Simulation summary

formula & symmetry & system & functional & remark & result \\
\hline
Li2MoOF5 & Cm & neutral F vacancy (site 2 of 3), 27-atom cell & r²SCAN & - & net μ_spin per cell 4 μB \\
Cs₂GeI₄ & No. 139 & neutral Ge vacancy (V_Ge), supercell of 35 atoms & GGA-PBEsol & doubtful & net μ_spin per cell 0.316 μB; highest spin magnetic moment among all atomic sites 0.017 μB \\
CsNiC₂N₂Cl & No. 139 & substitutional Au on the Ni site (Au_Ni) (next to 4 C), 1 of 4 replaced & rMGGAC & doubtful & net μ_spin per cell 3 μB \\
Lu2MnSe4 & I41/amd & Zr substituting for Lu, 1 in 8 & GGA-PBEsol & doubtful: the moment doesn't fit the electron count, so bands are partly filled on this k-mesh & net μ_spin per cell 19.22 μB; highest spin magnetic moment among all atomic sites 4.204 μB \\